Relaxed structures from a DFT study of the reaction Si2H6* + F* → SiH3SiH2* + HF* on Mo(110) precovered with 7.1 F per nm²

They can include metastable forms and reference structures, such as a clean host or a free molecule. Learned potentials proposed many of the starting structures, and made any amorphous part.

A slab (F8Mo64), relaxed in rev-vdW-DF2 with the first 32 atoms held:
72
Lattice="10.9074 0 0 -3.6358 10.2836 0 0 0 22.5" pbc="T T F"
Mo 0 0 6
Mo 2.727 0 6
Mo 5.454 0 6
Mo 8.181 0 6
Mo -0.909 2.571 6
Mo 1.818 2.571 6
Mo 4.545 2.571 6
Mo 7.272 2.571 6
Mo -1.818 5.142 6
Mo 0.909 5.142 6
Mo 3.636 5.142 6
Mo 6.363 5.142 6
Mo -2.727 7.713 6
Mo 0 7.713 6
Mo 2.727 7.713 6
Mo 5.454 7.713 6
Mo 0.909 1.285 8.226
Mo 3.636 1.285 8.226
Mo 6.363 1.285 8.226
Mo 9.089 1.285 8.226
Mo 0 3.856 8.226
Mo 2.727 3.856 8.226
Mo 5.454 3.856 8.226
Mo 8.181 3.856 8.226
Mo -0.909 6.427 8.226
Mo 1.818 6.427 8.226
Mo 4.545 6.427 8.226
Mo 7.272 6.427 8.226
Mo -1.818 8.998 8.226
Mo 0.909 8.998 8.226
Mo 3.636 8.998 8.226
Mo 6.363 8.998 8.226
Mo 10.885 0.007 10.44
Mo 0.915 5.135 10.441
Mo -1.815 5.151 10.445
Mo 3.669 5.156 10.437
Mo 2.733 7.717 10.444
Mo 5.444 0.01 10.462
Mo 8.168 0.012 10.456
Mo -0.896 2.54 10.491
Mo 1.831 2.551 10.499
Mo 4.549 2.553 10.46
Mo 7.269 2.565 10.512
Mo 6.377 5.14 10.519
Mo -2.713 7.697 10.47
Mo 0.009 7.708 10.457
Mo 5.453 7.712 10.463
Mo -0.92 10.28 10.463
Mo 1.896 6.425 12.546
Mo 6.345 8.941 12.543
Mo 8.353 3.841 12.644
Mo 2.747 3.883 12.614
Mo 0.002 3.975 12.59
Mo 4.529 6.426 12.634
Mo 7.225 6.481 12.646
Mo 0.938 8.943 12.613
Mo -1.904 9.026 12.552
Mo 3.587 9 12.584
Mo 3.675 1.239 12.688
Mo 6.404 1.208 12.699
Mo 9.115 1.316 12.679
Mo 5.255 3.847 12.668
Mo -0.79 6.361 12.671
Mo 0.948 1.109 12.783
F 7.826 2.236 14.136
F 1.308 3.405 14.13
F 8.471 5.609 14.125
F -0.676 8.159 14.071
F 5.188 2.123 14.182
F 5.703 5.474 14.151
F 2.429 1.051 14.342
F 10.426 1.132 14.319
